We ran RPBE on the (0001) facet of WNi₆Sn in P3̄m1, No. 164 (slab: large) and found that its adsorption energy of H by RPBE is -0.34 eV, its adsorption energy of Cl by RPBE is -0.60 eV and its adsorption energy of H less that of Cl by RPBE is 0.25 eV.